According to r2SCAN, Sc at the Σ19 (116) symmetric tilt grain boundary about [11̄0] in bcc Mo (1 solute atom per 0.61 nm²) (remark: only its sign was checked against measurements) has a Rice-Wang embrittlement energy per solute atom, signed negative for embrittlers and positive for cohesion enhancers, solute at its lowest-energy site on either fracture surface of -0.49 eV and a ΔW_sep per unit area with the solute on its preferred fracture surface, at the most stable site of -0.13 J m-2.